1. CaCu2In (Pmma), neutral indium vacancy (VIn), 32 atoms/cell: DFT (r2SCAN) average DOS within approximately ±0.4 eV of the Fermi level 0.415 states/eV per atom
2. SrCa5Ag6 (P2/m), neutral silver vacancy (VAg) (next to 6 Ag, 6 Ca and 2 Sr), 24 atoms/cell: HSE12s average DOS within approximately ±0.4 eV of the Fermi level 0.601 states/eV per atom
3. CoNi2Cu3Al6 (Cmmm), neutral aluminum vacancy (VAl) (14-fold site), 24 atoms/cell: HISS average DOS within approximately ±0.4 eV of the Fermi level 0.236 states/eV per atom, near-E_F spin polarization -7.14 %, cell spin magnetic moment 3.042 Bohr magnetons, largest on-site spin moment 1.608 Bohr magnetons
4. B1 ScSe, platinum substituting for scandium (PtSc), 1 of 16 replaced: DFT-PBEsol average DOS within approximately ±0.4 eV of the Fermi level 0.562 states/eV per atom
5. B1 CdO, sodium substituting for cadmium (NaCd), x_Na = 12.5%: HSEsol average DOS within approximately ±0.4 eV of the Fermi level 0.404 states/eV per atom
6. BaSrZn2 (P4/mmm), neutral strontium-on-barium antisite (SrBa), 32 atoms/cell: r2SCAN+D4+SOC average DOS within approximately ±0.4 eV of the Fermi level 0.739 states/eV per atom
7. WP2 (Cmc21): DFT (r2SCAN) average DOS within approximately ±0.4 eV of the Fermi level 0.169 states/eV per atom
8. Ta2WN3 (P-6m2), neutral tungsten vacancy (VW), 24 atoms/cell: r2SCAN+SOC average DOS within approximately ±0.4 eV of the Fermi level 0.257 states/eV per atom
9. NaPoSe2 (I4_1/amd), neutral selenium-on-sodium antisite (SeNa), 32 atoms/cell: DFT (r2SCAN) (remark: doubtful) average DOS within approximately ±0.4 eV of the Fermi level 0.235 states/eV per atom
10. TaMo6 (R-3): r2SCAN+rVV10+SOC average DOS within approximately ±0.4 eV of the Fermi level 0.509 states/eV per atom
11. ZrTi4Mn (C2/m): DFT (LDA) average DOS within approximately ±0.4 eV of the Fermi level 1.069 states/eV per atom
12. TiAuAl (Cmcm): hybrid DFT (HSE06) (remark: doubtful: the average over energy may be far from the value at the Fermi level itself, and can even change the other way) average DOS within approximately ±0.4 eV of the Fermi level 0.539 states/eV per atom
13. Ta2W4Mo (R-3m), manganese substituting for tungsten (MnW) (next to 3 Mo, 4 Ta and 7 W), 1 of 16 replaced: DFT-PBEsol average DOS within approximately ±0.4 eV of the Fermi level 0.433 states/eV per atom
14. MgZrGa2 (P4/mmm), neutral gallium vacancy (VGa), 32 atoms/cell: DFT (r2SCAN) average DOS within approximately ±0.4 eV of the Fermi level 0.309 states/eV per atom
15. Rh6B2Sn3Bi2 (P-62m), neutral B vacancy (site 2 of 2), 26-atom cell: BEEF-vdW average DOS within approximately ±0.4 eV of the Fermi level 0.425 states/eV per atom
16. UAu2Al (Pnma), lanthanum substituting for uranium (LaU), 1 of 8 replaced: DFT (r2SCAN) (remark: not the ground state) average DOS within approximately ±0.4 eV of the Fermi level 0.818 states/eV per atom, near-E_F spin polarization 43.57 %, cell spin magnetic moment 18.79 Bohr magnetons, largest on-site spin moment 2.525 Bohr magnetons
17. Zr2Cu2Ga3 (P2_1/m): TM average DOS within approximately ±0.4 eV of the Fermi level 0.373 states/eV per atom
18. Mg3ZnIn2 (P4/mmm): MS-B86bl average DOS within approximately ±0.4 eV of the Fermi level 0.381 states/eV per atom
19. B11 TiAu (P4/nmm): MS0 average DOS within approximately ±0.4 eV of the Fermi level 0.535 states/eV per atom
20. Ta4W3Ru (Pmmm), neutral nitrogen in an interstitial position (N_{i}), 32 atoms/cell: DFT-PBEsol average DOS within approximately ±0.4 eV of the Fermi level 0.509 states/eV per atom
21. Sr3Sn4Sb (I4/mcm), neutral strontium vacancy (VSr) (11-fold site), 32 atoms/cell: DFT-PBEsol average DOS within approximately ±0.4 eV of the Fermi level 0.424 states/eV per atom
22. SnSb3 (Pmm2): hybrid DFT (HSE06) (remark: doubtful: the cell may not be fully relaxed) average DOS within approximately ±0.4 eV of the Fermi level 0.415 states/eV per atom
23. Ir4Ni2Pd3 (Immm): LDA (VWN) average DOS within approximately ±0.4 eV of the Fermi level 1.496 states/eV per atom
24. SrLaTi2O6 (Pmn2_1), hydrogen substituting for oxygen (HO) (site 3 of 4), 1 of 24 replaced: HISS average DOS within approximately ±0.4 eV of the Fermi level 0.240 states/eV per atom